First-principles data

Zn3Pt [No. 139] by optB88-vdW -> formation energy -0.5 eV/atom
ordered TiIrSi0.5Ge0.5 [No. 187] by RPA@r²SCAN -> formation energy -0.8 eV/atom
Ta2NiRh [P2/m], 2 + 2 superlattice by r2SCAN -> formation energy -0.3 eV/atom
BiSnIn4Au4 [No. 156], 1/1 superlattice by SevenNet-l3i5 (machine-learned potential) -> formation energy -0.1 eV/atom
Y3AsTe2 [P-3m1] by PBEsol -> formation energy -1.5 eV/atom
PtV4 [No. 166] by r2SCAN -> formation energy -0.3 eV/atom
ordered Zn0.5Cd0.5S0.5Se0.25Te0.25 [No. 5], 1/1 superlattice by WC -> formation energy -0.6 eV/atom
CuSiAsS [No. 160] by r2SCAN -> formation energy -0.4 eV/atom
ordered Mg0.5Cd0.5Y3Al2 [No. 123], 1/1 superlattice by HSE06 -> formation energy -0.4 eV/atom
HfCu [P4/nmm] by PET-OMAD-S (machine-learned potential) -> formation energy -0.2 eV/atom
AgGaSe2 [P-4m2] by PBEsol -> formation energy -0.4 eV/atom; vs observed: AgGaSe2 (I-42d): formation enthalpy = -239.4 kJ/mol, or -0.6203 eV/atom (298 K, EMF)
Zn4HgCdSe2Te4 [No. 21], 2/2 superlattice by PET-OMat-S (machine-learned potential) -> formation energy -0.3 eV/atom